First-principles data

ordered Cs1.5K4.5ZnSe4 (space group Cm) by PBE → mean interatomic distance between potassium and its 9 nearest neighbouring atoms 3.634 Å, mean interatomic distance between cesium and its 9 nearest neighbouring atoms 3.780 Å